[B2GP-PLYP-D3(BJ)//ωB97X-D3(BJ)] gas-phase dissociative ionization e⁻ + ScH(vinyl)2 → Sc(vinyl)2⁺ + H + 2 e⁻ (remark: not checked against measurements): thermochemical threshold at 0 K = 8.68 eV
[ωB97M-V//ωB97X-D3(BJ)] gas-phase EI fragmentation CHFI2 + e⁻ → [CHFI]⁺ + I + 2e⁻: thermochemical threshold at 0 K = 10.10 eV
[r²SCAN-D4//ωB97X-D3(BJ)] dissociative ionization of gaseous IrCl2(OH) to IrCl2⁺ + OH + 2e⁻ by electron impact (remark: not checked against measurements; a ground state's spin is unsure): thermochemical threshold at 0 K = 12.40 eV
[ωB97M-V//ωB97X-D3(BJ)] the gas-phase dissociative electron attachment e⁻ + ZrCl(NH2)2 → ZrCl(NH2) + NH2⁻ (remark: not checked against measurements; a ground state's spin is unsure): thermochemical threshold at 0 K = 3.92 eV